Computed values

PmScSiO5 in P-1 was studied in r²SCAN (remark: 4f levels left out), where its calculated bandgap energy equals 5.05 eV. Within HSE06, Al3V2O8 in P21 is found to have a calculated bandgap energy of 2.10 eV. As measured, LiInTe2 (chalcopyrite, I-42d) has a band gap of 1.46 eV. Within HSE06, LiInTe2 in R-3m is found to have a calculated bandgap energy of 0.22 eV. Al2WO6 in Pbcn was studied in r2SCAN+U, where its calculated bandgap energy equals 2.75 eV. Within r²SCAN, Al6Ge in C222 is found to have a calculated bandgap energy of 0.00 eV. Pa2HfO7 in R-3m was studied in HSE06, where its calculated bandgap energy equals 4.59 eV. Within r2SCAN+U, GaAlGeO5 in P-1 (spin-restricted) is found to have a calculated bandgap energy of 3.90 eV. Within r²SCAN, WNiSi in Pnma is found to have a calculated bandgap energy of 0.00 eV.